DFT results

At the HSE06@PBE level, HAlO<sub>2</sub> (No. 31) (10 GPa) shows a calculated smallest direct gap of 8.230 eV.